Q: What does r2SCAN give for tetragonal KLaO₆TiZr in I4̄, tetragonal (remark: doubtful: the cell and its end members may not have kept one structure)?
A: The KLaZr₂O₆–KLaTi₂O₆ mixing energy (I4̄2m endmembers as reference) is 9.767 meV/atom.